Simulation summary

At the GGA-PBEsol level, a (100) film of Na3CrO4 (approximately 10 Å thick, indexed in the ordered unit cell, with Se on the outermost O sites) shows a density of states N(E) averaged over approximately E_F ± 0.2 eV of 0.546 states/eV per atom, a spin polarization ratio near the Fermi energy of 100 % and a maximum spin magnetic moment on a single atom of 0.888 μ_B. At the GGA-PBEsol level, NbAu(110) (P4/mmm) (film thickness 8.0 Å) shows a density of states N(E) averaged over approximately E_F ± 0.2 eV of 1.095 states/eV per atom. According to PBEsol+SOC, Fe3As (P63/mmc) has a density of states N(E) averaged over approximately E_F ± 0.2 eV of 0.985 states/eV per atom, a maximum spin magnetic moment on a single atom of 1.980 μ_B and a maximum on-site orbital magnetic moment (absolute value) of 0.046 μ_B. According to PBEsol+SOC, the (111) surface of Mn3Ir (Pm-3m) (6.2 Å film) (remark: doubtful) has a density of states N(E) averaged over approximately E_F ± 0.2 eV of 1.047 states/eV per atom and a maximum on-site orbital magnetic moment (absolute value) of 0.043 μ_B. At the TASK level, Mo3Ag(010) (Cmmm) (film thickness 8.7 Å) shows a density of states N(E) averaged over approximately E_F ± 0.2 eV of 0.708 states/eV per atom. At the LDA level, a (110) film of Sc2ZrZn (about 9 Å thick (on the ordered crystal's own axes)) shows a density of states N(E) averaged over approximately E_F ± 0.2 eV of 1.086 states/eV per atom. According to HSE, Sr8Ca(100) (I4/mmm) (film thickness 12.4 Å) (remark: doubtful) has a density of states N(E) averaged over approximately E_F ± 0.2 eV of 1.209 states/eV per atom. According to r²SCAN, the (110) surface of Y4TaN5 (I4) (10.5 Å film) has a density of states N(E) averaged over approximately E_F ± 0.2 eV of 0.387 states/eV per atom.